Calculated properties

| Formula | System | Functional | Remark | ΔG of adsorption at 200 °C and a pressure of 10 Pa, harmonic adsorbate model [eV] | ΔG of adsorption at 300 °C and a pressure of 10 Pa, harmonic adsorbate model [eV] | ΔG of adsorption at 400 °C and a pressure of 10 Pa, harmonic adsorbate model [eV] |
|---|---|---|---|---|---|---|
| MoOI2/Mo5Si3(110) (Si-terminated) | - | optB88-vdW//rev-vdW-DF2 | the same calculation in rev-vdW-DF2 missed its lab check on binding energies | -3.06 | -2.73 | -2.41 |
| adsorbed CH3NH2 on Al/Sc-terminated Al3Sc(111) | - | optB88-vdW//rev-vdW-DF2 | the same calculation in rev-vdW-DF2 missed its lab check on binding energies | 0.02 | 0.26 | 0.49 |
| cyclopentadiene molecule adsorbed on the (110) face of molybdenum | - | RPBE//rev-vdW-DF2 | the same calculation in rev-vdW-DF2 missed its lab check on binding energies | 0.19 | 0.48 | 0.75 |
| SiCl3N(CH3)2/CoSi2(111) (Si-terminated) | - | r2SCAN+rVV10//rev-vdW-DF2 | the same calculation in rev-vdW-DF2 missed its lab check on binding energies | 0.70 | 0.97 | 1.24 |
| SiBrCl3 adsorbed on Si-terminated TiSi(210) (axes b < c < a) | - | rev-vdW-DF2 | this method missed its lab check on binding energies | 0.59 | 0.84 | 1.08 |
| CH3NCCH2 adsorbed at the (011) face of IrSi with Si termination (axis convention b < a < c) | - | rev-vdW-DF2 | this method missed its lab check on binding energies | -1.15 | -0.85 | -0.55 |
| SiF3CH3/NbSi2(10-12) (Si-terminated) | - | optB88-vdW//rev-vdW-DF2 | the same calculation in rev-vdW-DF2 missed its lab check on binding energies | 0.73 | 0.95 | 1.17 |
| CH2CHCHCH2 on Rh(111) | - | r2SCAN+rVV10//rev-vdW-DF2 | the same calculation in rev-vdW-DF2 missed its lab check on binding energies; the slab's lower magnetic state isn't used | -1.36 | -1.08 | -0.81 |
| adsorbed Al(C2H5)3 on Al/Ir-terminated IrAl(110) | - | optB88-vdW//rev-vdW-DF2 | the same calculation in rev-vdW-DF2 missed its lab check on binding energies; a bond is so stretched that an adsorbate may be little more than its pieces; some starts fell apart, so it may be short-lived | -0.58 | -0.28 | 0.02 |
| Al(Me-amd)(CH3)2 adsorbed on Al/Ni-terminated NiAl(110) | Me-amd: N,N'-dimethylacetamidinate | optB88-vdW//rev-vdW-DF2 | the same calculation in rev-vdW-DF2 missed its lab check on binding energies | 0.23 | 0.57 | 0.91 |
| CO on tetragonal MoSi2(112) with Si termination | - | RPBE//rev-vdW-DF2 | the same calculation in rev-vdW-DF2 missed its lab check on binding energies | 0.85 | 1.09 | 1.32 |
| CH3CCH on Ni(111) | - | rev-vdW-DF2 | this method missed its lab check on binding energies | -1.43 | -1.17 | -0.91 |
| Ru(EtCp)(dmpd) adsorbed on Ru(10-11) | dmpd: 2,4-dimethylpentadienyl | optB88-vdW//rev-vdW-DF2 | the same calculation in rev-vdW-DF2 missed its lab check on binding energies | -0.45 | -0.16 | 0.13 |
| acetylacetone (Hacac) adsorbed on the Co(0001) surface | Hacac: acetylacetone (enol) | optB88-vdW//rev-vdW-DF2 | the same calculation in rev-vdW-DF2 missed its lab check on binding energies | 0.33 | 0.63 | 0.93 |
| AlF3 adsorbed on Al-terminated γ-TiAl(110) | - | rev-vdW-DF2 | this method missed its lab check on binding energies | -0.92 | -0.67 | -0.42 |
| TiCl4 on the silicon-terminated (021) surface of C49-phase TiSi2 (lattice parameters a < c < b) | - | r2SCAN+rVV10//rev-vdW-DF2 | the same calculation in rev-vdW-DF2 missed its lab check on binding energies | 0.73 | 0.95 | 1.18 |